Computed values

A neutral N vacancy in wurtzite GaN [P63mc] (36-atom cell, N-rich) was studied in SevenNet-l3i5 (machine-learned potential), where its defect formation enthalpy ΔH_f equals 4.69 eV.
Within DFT (PBEsol), a neutral Ge vacancy (next to 1 Ge and 3 Si) in Ge3Si [P63mc] (32-atom cell, Ge-rich) (remark: doubtful: it includes the strain energy of another functional's geometry) is found to have a defect formation enthalpy ΔH_f of 1.91 eV.
A neutral O monovacancy (next to 1 Ge) in Zr₂GeSiO₈ [I4̄] (24-atom cell, from the pure elements) was studied in DFT (PBE), where its defect formation enthalpy ΔH_f equals 3.59 eV.
Within DFT-LDA, a neutral Al monovacancy in ScAlN₂ (scandium aluminum nitride) [P6̄m2] (48-atom cell, from the pure elements) is found to have a defect formation enthalpy ΔH_f of 6.85 eV.
A neutral Cd monovacancy in wurtzite CdO (36-atom cell, O-rich) was studied in DFT (r2SCAN), where its defect formation enthalpy ΔH_f equals 3.12 eV.
Within r2SCAN+rVV10, a neutral Te vacancy (site 1 of 4) in BiSb3Se2Te4 [P1] (30-atom cell, from the pure elements) (remark: doubtful: it includes the strain energy of another functional's geometry) is found to have a defect formation enthalpy ΔH_f of 1.43 eV.
A neutral In vacancy in InBPAs [P3m1] (36-atom cell, from the pure elements) was studied in DFT (PBEsol), where its defect formation enthalpy ΔH_f equals 0.44 eV.
Within DFT (PBEsol), a neutral W interstitial in WO3 [Pm-3m] (32-atom cell, W-rich) is found to have a defect formation enthalpy ΔH_f of 4.01 eV.
A neutral O monovacancy (site 2 of 3) in Ga₂O₃ (gallium oxide) [P1̄] (30-atom cell, Ga-rich) was studied in PBE+D3(BJ) (remark: doubtful: it includes the strain energy of another functional's geometry), where its defect formation enthalpy ΔH_f equals 1.41 eV.
Within MACE-MPA-0+D3(BJ) (machine-learned potential), a neutral O monovacancy (3-fold site) in M'-YTaO₄ (24-atom cell, from the pure elements) is found to have a defect formation enthalpy ΔH_f of 6.50 eV.
Within MACE-MPA-0 (machine-learned potential), a neutral P monovacancy in GaP (gallium phosphide) (32-atom cell, Ga-rich) is found to have a defect formation enthalpy ΔH_f of 1.65 eV.
A neutral In monovacancy in Li-In compound Li₃In [I4/mmm] (32-atom cell, Li-rich) was studied in DFT (r2SCAN), where its defect formation enthalpy ΔH_f equals 0.25 eV.
Experiment gives Al (fcc, Fm-3m) a vacancy formation energy of 0.67 eV. Within EAM (force field), the neutral vacancy in Al (36-atom cell, from the pure elements) is found to have a defect formation enthalpy ΔH_f of 0.69 eV.
Within DFT (PBEsol), a neutral Te monovacancy (6-fold site) in PbGe₂SeTe₂ [P3m1] (24-atom cell, from the pure elements) is found to have a defect formation enthalpy ΔH_f of 2.25 eV.
Within r2SCAN+D3(BJ), a neutral P monovacancy in BPS₄ [I222] (under +2.4% of biaxial strain in the (001) plane, 36-atom cell, from the pure elements) (remark: doubtful: it includes the strain energy of another functional's geometry) is found to have a defect formation enthalpy ΔH_f of 2.93 eV.
A neutral N vacancy (next to 4 Hf and 2 Zr) in Hf3ZrN4 [I4/mmm] (32-atom cell, from the pure elements) was studied in WC (remark: doubtful: it includes the strain energy of another functional's geometry), where its defect formation enthalpy ΔH_f equals 3.94 eV.
A neutral Se vacancy (next to 3 Ti) in TiSn2S4Se2 [P3m1] (36-atom cell, from the pure elements) was studied in DFT-LDA (remark: doubtful: it includes the strain energy of another functional's geometry), where its defect formation enthalpy ΔH_f equals 2.07 eV.
A neutral In monovacancy in InCl (indium chloride) [Cmcm] (24-atom cell, In-rich) was studied in PET-OMat-S (machine-learned potential), where its defect formation enthalpy ΔH_f equals 0.65 eV.
Neutral interstitial Cu in InGa₂Al₃As₆ (indium gallium aluminum arsenide) [Pm] (24-atom cell, from the pure elements) was studied in MACE-MPA-0+D3(BJ) (machine-learned potential), where its defect formation enthalpy ΔH_f equals 1.22 eV.
A neutral Ga monovacancy (site 1 of 4) in ScGa₄Al₃N₈ (scandium gallium aluminum nitride) [Pm] (32-atom cell, from the pure elements) was studied in MACE-MPA-0 (machine-learned potential) (remark: doubtful: the cell, or its vacuum, may be too small for this result), where its defect formation enthalpy ΔH_f equals 5.80 eV.
Within DFT (r2SCAN), a neutral Co monovacancy in Co-Bi compound CoBi [P6₃/mmc] (32-atom cell, Co-rich) is found to have a defect formation enthalpy ΔH_f of -0.75 eV.
Within DFT (PBEsol), a neutral Cu interstitial in SnSi4C5 [R3m] (40-atom cell, from the pure elements) is found to have a defect formation enthalpy ΔH_f of 4.79 eV.
A neutral As monovacancy (site 1 of 2) in BaSrPd₄As₄ (barium strontium palladium arsenide) [C2/m] (30-atom cell, from the pure elements) was studied in DFT (PBE), where its defect formation enthalpy ΔH_f equals 1.35 eV.
A neutral N monovacancy (site 2 of 8) in Ge₄SnSiN₈ [P1] (28-atom cell, from the pure elements) was studied in RPBE (remark: doubtful: it includes the strain energy of another functional's geometry), where its defect formation enthalpy ΔH_f equals 1.71 eV.
Within DFT (PBEsol), a neutral Nb monovacancy in A15 Nb₃Ge [Pm3̄n] (32-atom cell, Nb-rich) is found to have a defect formation enthalpy ΔH_f of 2.00 eV.
A neutral F monovacancy in NaAuF₄ (sodium gold fluoride) [I4/mcm] (24-atom cell, from the pure elements) was studied in DFT (PBE) (remark: doubtful), where its defect formation enthalpy ΔH_f equals 2.68 eV.
A neutral Se-on-Cd antisite in Pd5CdSe [P4/mmm] (28-atom cell, from the pure elements) was studied in PET-OMat-S (machine-learned potential), where its defect formation enthalpy ΔH_f equals 1.25 eV.
Within DFT (PBEsol), a neutral Zn monovacancy in body-centered tetragonal ZnO (32-atom cell, Zn-rich) (remark: doubtful: it includes the strain energy of another functional's geometry) is found to have a defect formation enthalpy ΔH_f of 5.25 eV.
A neutral Si antisite on the Ti site (site 1 of 2) in La₂Ti₂SiO₉ [C2/m] (28-atom cell, from the pure elements) was studied in SevenNet-l3i5 (machine-learned potential), where its defect formation enthalpy ΔH_f equals 1.37 eV.
Within DFT (PBEsol), a neutral B interstitial in LaB6 [Pm-3m] (28-atom cell, B-rich) is found to have a defect formation enthalpy ΔH_f of 4.09 eV.
Within r2SCAN+rVV10, a neutral Se monovacancy (site 3 of 6) in Sn₂Ge₂SSe₃ [Pm] (32-atom cell, from the pure elements) is found to have a defect formation enthalpy ΔH_f of 2.61 eV.
Neutral interstitial H in SOD-MgO (24-atom cell, Mg-rich) was studied in DFT (PBE), where its defect formation enthalpy ΔH_f equals 2.17 eV.